Simulation summary

bare amorphous Al2O3, etch step *AlF2 + HF(g) → *AlF2-F + H (on 1 O), where F is shared with Al (HF splitting its H-F bond; once the site has reacted with 2 HF), at a site with one Al that starts bonded to F at 1.67, F at 1.75, O at 1.87, O at 1.89 and O at 1.94 Å, 1.11 nm² cell by RPBE//r2SCAN+rVV10 (remark: not checked against measurements; one patch of a glass that a learned potential made; other bonds change too) => E$_{product}$,min − E$_{reactants}$ for the same dissociation, product bonding not necessarily as written -1.52 eV